Calculated properties

Q: What does DFT (r2SCAN) give for monoclinic Ge1 Nd2 O5 (space group P21/c)?
A: The Bader volume averaged over Nd sites is 16.5 Å^3, the Bader volume averaged over Ge sites is 8.2 Å^3 and the Bader volume averaged over O sites is 15.0 Å^3.

Q: What does DFT (r2SCAN) give for tetragonal Ag2 Al2 Y1 (space group I4/mmm)?
A: The Bader volume averaged over Y sites is 17.4 Å^3, the Bader volume averaged over Ag sites is 25.5 Å^3 and the Bader volume averaged over Al sites is 15.6 Å^3.